Formula; Symmetry; System; Theory; Result
orthorhombic Pd4Ag2AlGa; Pmmm, #47; superlattice period 2 + 2; WC; electronic DOS in a window of about ±0.4 eV centered on the Fermi energy 0.297 states/eV per atom
orthorhombic LaCuInGa2; Imm2, #44; -; r2SCAN; "lattice parameter a 4.322 Å; b-axis lattice constant 4.392 Å; unit-cell edge length c 10.89 Å; ρ_calc 7.338 g/cm3; average nearest-neighbor distance ⟨d_NN⟩ 2.616 Å; average nearest-neighbor distance around Cu (CN = 5) 2.516 Å"
Cr2TiTe2Se2; P21/m; 2 + 2 superlattice; PET-OMat-S (machine-learned potential); bulk elastic modulus 48 GPa
hexagonal ScTiCuAl3; P-6m2, #187; superlattice period 2 + 2; r2SCAN; "ρ_calc 4.014 g/cm3; average nearest-neighbor distance ⟨d_NN⟩ 2.631 Å; lattice parameter a 4.330 Å; unit-cell edge length c 12.09 Å; average nearest-neighbor distance around Sc (CN = 14) 2.986 Å; average nearest-neighbor distance around Ti (CN = 14) 2.888 Å"